DFT results

rev-vdW-DF2 on r2SCAN+rVV10 geometries run on amorphous Nb2O5, reaction Nb-O + CH3OH → Nb-OCH3 + H-O of one molecule with one Nb-O bond, lowest found in a search over such bonds (remark: barely checked against measurements; a learned potential made the glass; probably about 0.2 eV too low, to judge by coupled cluster on molecules; the search is unsure in glasses with a metal; the attacked bond doesn't fully break) finished: relative TS energy ΔETS (w.r.t. the gas-phase reactant and guest-free glass) = -0.28 eV